Calculated properties

We ran r²SCAN on Li2CaLuMgAlN4 (Pc) and found that its bulk modulus B is 132 GPa. We ran a fit to the RPA's screening (on r2SCAN's bands) on Mg2CdTe3 (Cc) and found that its range-separation parameter μ is 1.10 Å⁻¹. When cubic IrAsSe (P213) is calculated with r²SCAN, the mean atomic volume is 18 Å³ per atom. When tetragonal Hf2ZrGeO8 (I-42m) is calculated with G0W0@r2SCAN, the G₀W₀ onset energy for fast impact ionization by hot electrons is 9.2 eV, the fast impact ionisation onset E_onset for holes (G₀W₀) is 17.1 eV, the one-shot GW lifetime of electrons 15 eV above the bottom of the conduction band is 1.27 fs and the calculated G₀W₀ bandgap Eg entering the impact ionisation rates is 6.50 eV. When the (211) facet of cubic SrZn3Ti4O12 (Im-3) is calculated with r²SCAN, the surface energy is 1.3 J m⁻². When the (110) facet of orthorhombic Ce4Ni3N7 (Immm) (treated as non-magnetic) is calculated with r2SCAN+rVV10, the surface energy is 1.6 J m⁻². We ran r²SCAN on cubic LiZrPtIn (F-43m) and found that its shear modulus is 70 GPa and its Young modulus is 177 GPa. We ran r²SCAN on Heusler Co2ZnGe and found that its shear modulus is 84 GPa and its Young modulus is 219 GPa. We ran r²SCAN on trigonal FeCo2Pd6 (P-31m) and found that its calculated Eg is 0.0 eV. We ran r2SCAN+rVV10 on orthorhombic CsTaMoSe2S2 (Pmm2) and found that its ΔHf is -1.2 eV per atom. We ran r²SCAN on the (10-10) surface of Pt3AgSn4 (P-3m1) and found that its surface energy is 0.9 J m⁻². When cubic SrCrO4 (Ia-3d) is calculated with r2SCAN+rVV10, the bulk modulus B is 50 GPa.